DFT results

HSE06 on r2SCAN geometries predicts that an In atom (bonded to 5 O; 3.27 Å from the defect) at interstitial H (charge -1; as H on metal; nearest metals Ga at 1.6 Å, Ga at 2.1 Å, Zn at 3.3 Å, In at 3.3 Å and Ga at 3.3 Å) in amorphous InGaZnO4 (remark: such values missed their lab check, which had only other elements; a learned potential made the glass; usually not the lowest form at this charge) has a C_Q(¹¹⁵In) of 298 MHz.